First-principles data

optB88-vdW run on Ir₂PdGa₃ (No. 123) finished: ΔHf = -0.36 eV per atom
RPA@r²SCAN run on TaV2Ru (F-43m) finished: ΔHf = -0.26 eV per atom
PET-OMat-S (machine-learned potential) run on Ti₃Ru₃BP₂ (No. 189) finished: ΔHf = -0.94 eV per atom
r2SCAN meta-GGA run on HfZrNi4Al2 (P-6m2) finished: ΔHf = -0.65 eV per atom